DFT results

r²SCAN gives PuIn5 in Cmmm a spectral bandwidth of optical hyperbolicity of 0.00 eV, a metric chroma (C*) of 1, a lightness L* of 88.9, a CIELAB a* of 0.00, a CIELAB yellow-blue coordinate b* of -1 and a lowest plasma energy ħω_p over all polarisations of 2.66 eV. r2SCAN+rVV10 predicts that Hf4CN in I4_1md has a spectral bandwidth of optical hyperbolicity of 0.00 eV, a metric chroma (C*) of 6, a lightness L* of 71, a CIELAB a* of 1, a CIELAB yellow-blue coordinate b* of 6 and a lowest plasma energy ħω_p over all polarisations of 3.54 eV. r²SCAN gives Sc5Si6 in Cmmm a spectral bandwidth of optical hyperbolicity of 0.00 eV, a metric chroma (C*) of 5, a lightness L* of 76, a CIELAB a* of 1, a CIELAB yellow-blue coordinate b* of 5 and a lowest plasma energy ħω_p over all polarisations of 2.26 eV. r²SCAN predicts that YMgGa in P-62m has a spectral bandwidth of optical hyperbolicity of 0.00 eV, a metric chroma (C*) of 4, a lightness L* of 82, a CIELAB a* of -3, a CIELAB yellow-blue coordinate b* of 3 and a total solar absorptance of a smooth, flat surface of 41 %. r²SCAN gives TaNi6In in P4/mmm a spectral bandwidth of optical hyperbolicity of 0.00 eV, a metric chroma (C*) of 7, a lightness L* of 83, a CIELAB a* of 3, a CIELAB yellow-blue coordinate b* of 6 and a lowest plasma energy ħω_p over all polarisations of 2.24 eV. r²SCAN predicts that La11Mg9Co4 in Cmmm has a spectral bandwidth of optical hyperbolicity of 0.00 eV, a metric chroma (C*) of 4, a lightness L* of 80.8, a CIELAB a* of -1, a CIELAB yellow-blue coordinate b* of 3 and a lowest plasma energy ħω_p over all polarisations of 1.65 eV. r²SCAN gives HoMn2PN in Cmcm a spectral bandwidth of optical hyperbolicity of 0.00 eV, a metric chroma (C*) of 1, a lightness L* of 71.4, a CIELAB a* of 1, a CIELAB yellow-blue coordinate b* of 1 and a lowest plasma energy ħω_p over all polarisations of 1.44 eV. r²SCAN predicts that Ti2SiN in P6_3/mmc has a spectral bandwidth of optical hyperbolicity of 0.00 eV, a metric chroma (C*) of 3, a lightness L* of 77, a CIELAB a* of -3, a CIELAB yellow-blue coordinate b* of 1 and a lowest plasma energy ħω_p over all polarisations of 2.64 eV. r²SCAN predicts that Sc2Te in Pnma has a spectral bandwidth of optical hyperbolicity of 0.00 eV, a metric chroma (C*) of 8, a lightness L* of 69, a CIELAB a* of 2, a CIELAB yellow-blue coordinate b* of 8 and a lowest plasma energy ħω_p over all polarisations of 1.10 eV. r²SCAN gives La5IrSe4 in I4/mmm a spectral bandwidth of optical hyperbolicity of 0.00 eV, a metric chroma (C*) of 3, a lightness L* of 57, a CIELAB a* of -3, a CIELAB yellow-blue coordinate b* of -1 and a lowest plasma energy ħω_p over all polarisations of 2.24 eV. r²SCAN predicts that NdPtGa3 in I-4m2 has a spectral bandwidth of optical hyperbolicity of 0.00 eV, a metric chroma (C*) of 7, a lightness L* of 74, a CIELAB a* of 2, a CIELAB yellow-blue coordinate b* of -7 and a lowest plasma energy ħω_p over all polarisations of 5.01 eV. r²SCAN predicts that Ti3AlC in Pm-3m has a spectral bandwidth of optical hyperbolicity of 0.00 eV, a metric chroma (C*) of 5, a lightness L* of 78.8, a CIELAB a* of -5, a CIELAB yellow-blue coordinate b* of -2 and a lowest plasma energy ħω_p over all polarisations of 3.13 eV. r2SCAN+rVV10 gives Ni2Bi3 in R-3c a spectral bandwidth of optical hyperbolicity of 0.00 eV, a metric chroma (C*) of 2, a lightness L* of 82, a CIELAB a* of 2, a CIELAB yellow-blue coordinate b* of -2 and a lowest plasma energy ħω_p over all polarisations of 4.16 eV. r2SCAN+rVV10 predicts that NaCl-type SnTe has a spectral bandwidth of optical hyperbolicity of 0.00 eV, a metric chroma (C*) of 7, a lightness L* of 88.6, a CIELAB a* of 7, a CIELAB yellow-blue coordinate b* of 0.0 and a total solar absorptance of a smooth, flat surface of 30 %. r²SCAN predicts that TaNi4Al3 in R-3m has a spectral bandwidth of optical hyperbolicity of 0.00 eV, a metric chroma (C*) of 1, a lightness L* of 74, a CIELAB a* of 1, a CIELAB yellow-blue coordinate b* of 0.0 and a lowest plasma energy ħω_p over all polarisations of 3.70 eV. r²SCAN predicts that Pr2AgSi3 in Imm2 has a spectral bandwidth of optical hyperbolicity of 0.00 eV, a metric chroma (C*) of 1, a lightness L* of 74, a CIELAB a* of 0.00, a CIELAB yellow-blue coordinate b* of 1 and a lowest plasma energy ħω_p over all polarisations of 2.84 eV. r²SCAN predicts that Y4GaN3 in P6_3/mmc has a spectral bandwidth of optical hyperbolicity of 0.55 eV, a metric chroma (C*) of 7, a lightness L* of 61, a CIELAB a* of 7, a CIELAB yellow-blue coordinate b* of 3 and a lowest plasma energy ħω_p over all polarisations of 0.90 eV. r²SCAN predicts that LaPdCuSi2 in I-4m2 has a spectral bandwidth of optical hyperbolicity of 0.00 eV, a metric chroma (C*) of 2, a lightness L* of 71.8, a CIELAB a* of 0.00, a CIELAB yellow-blue coordinate b* of 2 and a lowest plasma energy ħω_p over all polarisations of 4.95 eV. r²SCAN predicts that Pd3B in C2/m has a spectral bandwidth of optical hyperbolicity of 0.00 eV, a metric chroma (C*) of 11, a lightness L* of 79, a CIELAB a* of 0.00, a CIELAB yellow-blue coordinate b* of 11 and a lowest plasma energy ħω_p over all polarisations of 5.78 eV. r²SCAN predicts that CuAl2-type FeSn2 has a spectral bandwidth of optical hyperbolicity of 0.00 eV, a metric chroma (C*) of 3, a lightness L* of 84, a CIELAB a* of 0.00, a CIELAB yellow-blue coordinate b* of -3 and a lowest plasma energy ħω_p over all polarisations of 2.59 eV. r²SCAN gives YNiC2 in Amm2 a spectral bandwidth of optical hyperbolicity of 0.68 eV, a metric chroma (C*) of 8, a lightness L* of 68, a CIELAB a* of 4, a CIELAB yellow-blue coordinate b* of 7.1 and a lowest plasma energy ħω_p over all polarisations of 1.89 eV. r2SCAN+rVV10 gives MgSn2Sb2 in Cmc2_1 a spectral bandwidth of optical hyperbolicity of 0.00 eV, a metric chroma (C*) of 2, a lightness L* of 85, a CIELAB a* of -1, a CIELAB yellow-blue coordinate b* of -2 and a lowest plasma energy ħω_p over all polarisations of 1.79 eV. r²SCAN predicts that Fe13Sn2 in P-1 has a spectral bandwidth of optical hyperbolicity of 0.00 eV, a metric chroma (C*) of 3, a lightness L* of 77.9, a CIELAB a* of 1, a CIELAB yellow-blue coordinate b* of 3 and a lowest plasma energy ħω_p over all polarisations of 4.18 eV. r²SCAN predicts that Ni20Zn3B6 in Fm-3m has a spectral bandwidth of optical hyperbolicity of 0.00 eV, a metric chroma (C*) of 13, a lightness L* of 81, a CIELAB a* of 0.00, a CIELAB yellow-blue coordinate b* of 13 and a lowest plasma energy ħω_p over all polarisations of 2.52 eV. r²SCAN predicts that Ta4Al3 in P6/mmm has a spectral bandwidth of optical hyperbolicity of 0.00 eV, a metric chroma (C*) of 4, a lightness L* of 79, a CIELAB a* of -1, a CIELAB yellow-blue coordinate b* of -4 and a lowest plasma energy ħω_p over all polarisations of 4.22 eV. r²SCAN predicts that WC-type ZrSe in P-6m2 has a spectral bandwidth of optical hyperbolicity of 0.00 eV, a metric chroma (C*) of 2, a lightness L* of 73.7, a CIELAB a* of 1, a CIELAB yellow-blue coordinate b* of 2 and a total solar absorptance of a smooth, flat surface of 53 %. r²SCAN predicts that YCuSb2 in P4/nmm has a spectral bandwidth of optical hyperbolicity of 0.26 eV, a metric chroma (C*) of 2, a lightness L* of 75, a CIELAB a* of 2, a CIELAB yellow-blue coordinate b* of 0.0 and a lowest plasma energy ħω_p over all polarisations of 2.12 eV. r²SCAN gives Zr3TlS in Cmcm a spectral bandwidth of optical hyperbolicity of 0.00 eV, a metric chroma (C*) of 3, a lightness L* of 76, a CIELAB a* of 1, a CIELAB yellow-blue coordinate b* of 2 and a lowest plasma energy ħω_p over all polarisations of 2.35 eV. r2SCAN+rVV10 gives Mn2Pd6Cu in P4_2/mnm a spectral bandwidth of optical hyperbolicity of 0.00 eV, a metric chroma (C*) of 1, a lightness L* of 81, a CIELAB a* of 1, a CIELAB yellow-blue coordinate b* of 0.0 and a lowest plasma energy ħω_p over all polarisations of 3.43 eV. r2SCAN+rVV10 predicts that Ta4W in I4/m has a spectral bandwidth of optical hyperbolicity of 0.00 eV, a metric chroma (C*) of 1, a lightness L* of 74, a CIELAB a* of 1, a CIELAB yellow-blue coordinate b* of 0.0 and a lowest plasma energy ħω_p over all polarisations of 6.16 eV. r2SCAN+rVV10 gives BiInS2 in P21/m a spectral bandwidth of optical hyperbolicity of 0.00 eV, a metric chroma (C*) of 2, a lightness L* of 67, a CIELAB a* of -1, a CIELAB yellow-blue coordinate b* of -2 and a total solar absorptance of a smooth, flat surface of 66 %. r²SCAN predicts that Y5GaSn2 in I4/mcm has a spectral bandwidth of optical hyperbolicity of 0.00 eV, a metric chroma (C*) of 6, a lightness L* of 74.5, a CIELAB a* of 0.00, a CIELAB yellow-blue coordinate b* of 6 and a lowest plasma energy ħω_p over all polarisations of 1.37 eV.